First-principles data

Au2AgSb (Amm2, #38)
functional: GGA-PBEsol
formation energy: 0.02 eV per atom

WMo3S6Se2 (P-6m2, #187), [11-20] axis strained uniaxially by +2.25%
functional: PET-OMat-S+D3(BJ) (machine-learned potential)
volume: 18.3 Å³ per atom